Simulation summary

Cu7Ag3(110) [P4mm, No. 99], 3.9 Å film by DFT-HSE06 (remark: doubtful) => N(E) within ~0.2 eV of E_F 0.225 states/eV per atom
Rh6Nb7(10-11) [R-3m, No. 166], 8.9 Å film by r2SCAN+SOC (remark: doubtful: it includes the strain energy of another functional's geometry) => γ_surf 2.64 J/m²
VScO4 [C2/c, No. 15], Ru_V defect, 1 in 4 by mBEEF (remark: doubtful: it includes the strain energy of another functional's geometry) => energy of substitution 6.07 eV
NbSc2B6 [P6/mmm, No. 191], V_Sc⁰ defect, 27-atom cell by DFT-PBEsol => N(E) within ~0.4 eV of E_F 0.204 states/eV per atom
Li2TeCl6 [P-31m, No. 162], 2D form, 1 layer by r2SCAN+D3(BJ)-ATM => orientationally averaged effective hole mass (harmonic average) 2.918 m_e
InCu4Mg [F-43m, No. 216], Al_In defect, 1 in 4 by r2SCAN+rVV10 => energy of substitution -0.01 eV
La4CaN4(001) [I4/m, No. 87], 7.9 Å film by AM05 (remark: doubtful: it includes the strain energy of another functional's geometry) => γ_surf 0.76 J/m²
In2Ga6AsSb7 [Cm], neutral Sb vacancy (site 1 of 7), 48-atom cell, from the pure elements by SCAN+rVV10 (remark: doubtful: it includes the strain energy of another functional's geometry) => defect formation energy 3.05 eV